Computed values

We ran MACE-MPA-0 (machine-learned potential) on Cd2Zn3S3Se2 (R-3m) and found that its lowest optical phonon at the zone centre (negative if imaginary) is -88.85 cm⁻¹.
We ran SevenNet-0 (machine-learned potential) on InSc3O6 (Cm) and found that its lowest optical phonon at the zone centre (negative if imaginary) is 64.69 cm⁻¹.
When Ag9Zn (Pmmm) is calculated with PET-MAD-S 1.6 (machine-learned potential), the lowest optical phonon at the zone centre (negative if imaginary) is 21.31 cm⁻¹.
We ran PET-OMAD-S (machine-learned potential) on Mg2IrRhZn4 (Amm2) and found that its lowest optical phonon at the zone centre (negative if imaginary) is 56.33 cm⁻¹.